{"formula": "rhombohedral SnBiSbSe4", "sg": "No. 160", "xc": "DFT (LDA)", "V/N [Å³/atom]": 26}
{"formula": "monoclinic Sn2SSe3", "sg": "No. 11", "case": "two-dimensional crystal, 1 layer", "xc": "r²SCAN+D3(BJ)", "electron affinity [eV]": 5.2}
{"formula": "ZnSnAs2", "sg": "P3m1", "case": "(11-20) surface, 4.2 Å film", "xc": "DFT (LDA)", "surface energy [J/m^2]": 0.6}
{"formula": "orthorhombic Mn2Co2N", "sg": "No. 65", "case": "O_{N} defect, 1 in 5", "xc": "DFT (PBEsol)", "electronic DOS in a window of about ±0.4 eV centered on the Fermi energy [states/eV per atom]": 0.813, "spin polarization near the Fermi level [%]": 19.64, "net spin magnetic moment per cell [μ_B]": 34.51, "highest spin moment of any atom [μ_B]": 2.291}
{"formula": "orthorhombic WSSe", "sg": "No. 44", "case": "two-dimensional crystal, 1 layer", "xc": "PET-MAD-S 1.6+D3(BJ) (machine-learned potential)", "cleavage energy Ecl [J/m^2]": 0.5}
{"formula": "cubic Zn4SeS3", "sg": "No. 215", "case": "V_{Se} (q = 0) defect, 32-atom cell", "xc": "DFT (r2SCAN)", "average displacement of first-nearest-neighbor atoms away from the defect site [angstrom]": -0.370, "maximum change in position of a host atom [angstrom]": 0.370}
{"formula": "(11-20) rhombohedral Cd2Zn3S4Se surface", "sg": "No. 160", "case": "5.9 Å film", "xc": "DFT (PBEsol)", "electron affinity [eV]": 3.9}
{"formula": "(001) B20 MnGe surface", "case": "9.4 Å film", "xc": "rSCAN", "total magnetic moment per atom [Bohr magnetons per atom]": 1.3}
{"formula": "(11-20) 3R-CuRhO2 surface", "case": "6.1 Å film", "xc": "PW91", "ionization potential [eV]": 4.4}
{"formula": "(001) FeB-type HfSi surface", "case": "7.9 Å film", "xc": "PBE+SOC", "electronic DOS in a window of about ±0.2 eV centered on the Fermi energy [states/eV per atom]": 0.763}
{"formula": "(010) orthorhombic PdNiSi2 surface", "sg": "No. 26", "case": "11.9 Å film", "xc": "DFT (PBEsol)", "electronic DOS in a window of about ±0.2 eV centered on the Fermi energy [states/eV per atom]": 0.463}
{"formula": "(11-20) rhombohedral NaMoO2 surface", "sg": "No. 166", "case": "4.2 Å film", "xc": "DFT (PBEsol)", "work function Φ [eV]": 2.5}
{"formula": "Pd2Pt2Si3Ge", "sg": "Pm", "xc": "DFT (PBEsol)", "E_form [eV atom⁻¹]": -0.6}
{"formula": "Sr2N", "sg": "R-3m", "case": "(11-20) surface, 7.6 Å film", "xc": "DFT (LDA)", "ionization potential [eV]": 2.3}
{"formula": "(0001) α-B surface", "case": "8.3 Å film", "xc": "DFT (PBE)", "remark": "doubtful: it includes the strain energy of another functional's geometry", "surface energy [J/m^2]": 3.5}
{"formula": "(100) monoclinic PtPd surface", "sg": "No. 12", "case": "4.6 Å film", "xc": "PET-OMAD-S (machine-learned potential)", "surface energy [J/m^2]": 1.7}